P for Si in the film (site 1, with 3 Ti and 3 Si as neighbours) at a contact of amorphous Ti0.50(Si,Ge)0.50 on Si0.5Ge0.5, sample 14 / a tunnelling model on HSE06+SOC / log₁₀ of the contact resistance-area product in Ω·cm² -8.91
Se for Si in plane 1 (site 1, with 4 Si as neighbours) at a contact of amorphous Pt0.50Si0.50 on Si, sample 1 / a tunnelling model on HSE06+SOC / log₁₀ of the contact resistance-area product in Ω·cm² -9.10
B for Ge in plane 2 (site 3, with 1 Ge and 3 Si as neighbours) at a contact of amorphous Ti0.33(Si,Ge)0.67 on Si0.5Ge0.5, sample 1 / a tunnelling model on HSE06+SOC / log₁₀ of the contact resistance-area product in Ω·cm² -9.38
In substituting for Si in plane 5 (site 3, 4 Si neighbors) at the a-Ti<sub>0.50</sub>Si<sub>0.50</sub>/Si interface, sample 8 / a tunnelling model on HSE06+SOC / log₁₀ of the contact resistance-area product in Ω·cm² -9.30